Within HSE06 on r2SCAN geometries, substitutional Cd on the Si site at the Lomer dislocation core in silicon [Fd-3m, no. 227] (Burgers vector 1/2⟨110⟩, line along ⟨110⟩, glide plane (001), core structure: 5/7 ring, one defect per 15.4 Å of line) (remark: the same calculation in r2SCAN missed its lab check; the crystal between the cell's cores is strongly sheared) is found to have a defect–dislocation binding energy for q = -1, positive for attraction of 1.84 eV and a defect–dislocation binding energy for q = -2, positive for attraction of 1.98 eV.

Within dielectric-dependent r2SCAN hybrid on r2SCAN geometries, N on C's site at the Si core of the Frank partial of vacancy type in SiC [P63mc] (4H polytype, Burgers vector 1/4[0001], line along ⟨11-20⟩, fault plane (0001), lowest core structure found, one defect per 12.3 Å of line) (remark: the same calculation in r2SCAN missed its lab check in Si) is found to have a defect–dislocation binding energy for q = +1, positive for attraction of 0.41 eV.